First-principles data

formula  space group  system  theory  remark  energy of substitution [eV]
tantalum tin oxide Ta2SnO6  C2/c, #15  Fe incorporated on the Sn sublattice, substitution level 1/4  HSE06  -  -0.16
CdPb2S2Se  I4/mmm, #139  Ga incorporated on the Pb sublattice, substitution level 1/10  r2SCAN  -  0.90
magnesium dicarbide  P42/mnm, #136  Mo incorporated on the Mg sublattice, substitution level 1/16  MACE-MPA-0 (machine-learned potential)  -  2.18
intermetallic TiIrCo6  P4/mmm, #123  Pt incorporated on the Ir sublattice, substitution level 1/4  PET-OMat-S (machine-learned potential)  -  -0.14
Ta2MnS4Se2  P3m1, #156  vanadium incorporated on the Ta sublattice (site 1 of 2), substitution level 1/8  r2SCAN+rVV10  not the ground state  0.41
calcium gold copper germanide Ca2AuCu3Ge4  P-4m2, #115  In incorporated on the Au sublattice, substitution level 1/4  HSE06  doubtful: it includes the strain energy of another functional's geometry  0.30
Cd5MgS2Te4  P3m1, #156  Sb incorporated on the Te sublattice (site 3 of 4), substitution level 1/12  PET-OMat-S+D3(BJ) (machine-learned potential)  -  1.46
strontium aluminum germanide Sr3Al2Ge4  C2/m, #12  Zn incorporated on the Al sublattice, substitution level 1/6  PBEsol  -  0.22
Ga2AsSb  P1, #1  Sn incorporated on the As sublattice (site 2 of 2), substitution level 1/8  BEEF-vdW  -  1.09
LaNbO4  I41/a  Ru substituting for Nb, 1 in 8  r2SCAN  -  8.02
MgNiSi3  C2/m  Fe substituting for Ni, 1 in 10  HSE06  -  1.60
intermetallic Pd7In  Fm-3m, #225  Pb incorporated on the In sublattice, substitution level 1/4  HSE06  -  0.55
intermetallic InNiSn  F-43m, #216  Cu incorporated on the Ni sublattice, substitution level 1/8  r2SCAN+rVV10  -  0.55
In4PAs3  Pm, #6  Se incorporated on the P sublattice, substitution level 1/4  r2SCAN+rVV10  doubtful: it includes the strain energy of another functional's geometry  -0.03
intermetallic Ba2Sr3Ga5Sn  P-6m2, #187  Sb incorporated on the Sn sublattice, substitution level 1/4  r2SCAN  doubtful  -0.93
intermetallic Sr2PdSn3  Fmmm, #69  Pt incorporated on the Pd sublattice, substitution level 1/4  PBEsol  -  -0.10